First-principles data

Calculations on AlCuTa [Cmcm] with DFT (PBE) yield an E_f of -0.28 eV/atom.
Calculations on Fe3Lu4O12 [P1] with r2SCAN+U yield an E_f of -2.70 eV/atom.
With DFT (PBE), we obtain for AgCs2NbSe4 [Fddd] an E_f of -0.99 eV/atom.
With r2SCAN+rVV10, we obtain for Cs2Te3Ti [Cmcm] an E_f of -1.15 eV/atom.
With DFT (r2SCAN), we obtain for Na2Te2O7 [Imma] an E_f of -1.38 eV/atom.
With rev-vdW-DF2, we obtain for TlInSe2 [Cmc21] an E_f of -0.47 eV/atom.
With r2SCAN+U, we obtain for F3InV [Pm-3m] an E_f of -2.50 eV/atom.
With DFT (r2SCAN), we obtain for CLuZr3 [Pm-3m] an E_f of -0.26 eV/atom.
With DFT (r2SCAN), we obtain for KSn2IrS6 [P63/mcm] an E_f of -0.80 eV/atom.
With r2SCAN+rVV10, we obtain for AgO3Ru [R-3c] an E_f of -0.82 eV/atom.
Calculations on Ni7Ti2O11 [P-1] with r2SCAN+U yield an E_f of -1.81 eV/atom.
Calculations on GeI2Sb [P3m1] with DFT (r2SCAN) yield an E_f of -0.22 eV/atom.
With HSEsol, we obtain for AgGaSnSe4 [I-4] an E_f of -0.49 eV/atom.
Calculations on CdF6U [P2_1/m] with DFT (r2SCAN) yield an E_f of -3.46 eV/atom.
With DFT (PBE), we obtain for IrLa2Si2 [Fdd2] an E_f of -0.80 eV/atom.
With DFT (r2SCAN), we obtain for AuIn2 [Fmm2] an E_f of -0.17 eV/atom. Measurements on AuIn2 (Fm-3m) find a formation enthalpy of -18 kcal/mol, or -0.26 eV/atom (298.15 K).